Calculated properties

Compound, System, Theory, Remark, Lower bound on log10 of the TiN(100):Si₃N₄ uptake-rate ratio at 350 °C, Upper bound on log10(r_TiN(100)/r_Si₃N₄) at 350 °C
bare TiN(100) versus amorphous Si3N4 with 4.3 NH2 and 4.3 NH per nm², "initial uptake of RuO4 after the inhibitor 1,3-dimethylimidazol-2-ylidene (100 Pa; a layer with a one-molecule gap in each cell wherever it stays), precursor at 10 Pa", transition-state theory on optB88-vdW//r²SCAN+rVV10 (no better than guessing on published processes), "r2SCAN+rVV10 missed its lab check on sticking probabilities; first steps on ideal surfaces, not a film's selectivity; one patch of a glass that a learned potential made; the limits are for a further step that takes 1 s or no time; the slab has a lower form; this approach missed its lab check on selectivity; uptake on TiN(100) may be too high", 6.7, 8.4